Simulation summary

At the PBEsol level, NiPtB₂ [#31] shows a heat of formation of -0.12 eV atom⁻¹. At the LDA level, Sr2Sn4Sb3As [Cm] (remark: doubtful: it includes the strain energy of another functional's geometry) shows a heat of formation of -0.47 eV atom⁻¹. According to SevenNet-0+D3(BJ) (machine-learned potential), Ba$_3$Sr$_2$N$_2$S$_2$ [Cm, no. 8] has a heat of formation of -1.24 eV atom⁻¹. According to SevenNet-l3i5 (machine-learned potential), Mg2Zn3Se4Te [R3m] has a heat of formation of -0.82 eV atom⁻¹. According to LAK, Mg₃SSeTe [#44] (remark: doubtful: it includes the strain energy of another functional's geometry) has a heat of formation of -1.32 eV atom⁻¹. According to r²SCAN, RbLaO$_2$ [P6$_3$/mmc, no. 194] has a heat of formation of -2.83 eV atom⁻¹. At the r²SCAN level, YZrPd$_2$ [Amm2, no. 38] shows a heat of formation of -0.78 eV atom⁻¹. At the r²SCAN level, Cd$_4$SSe$_2$Te [P3m1, no. 156] shows a heat of formation of -0.70 eV atom⁻¹. According to LDA, K5H4F [R-3m] (remark: doubtful: it includes the strain energy of another functional's geometry) has a heat of formation of -0.82 eV atom⁻¹. At the optPBE-vdW level, ordered Sn$_{0.6}$Si$_{0.2}$Ge$_{0.2}$ [R3m, no. 160] shows a heat of formation of 0.10 eV atom⁻¹. At the LDA level, BiSbV$_2$O$_8$ [P2, no. 3] shows a heat of formation of -2.04 eV atom⁻¹. At the HSE06 level, Cu$_4$TiTeS$_3$ [Cm, no. 8] shows a heat of formation of -0.67 eV atom⁻¹.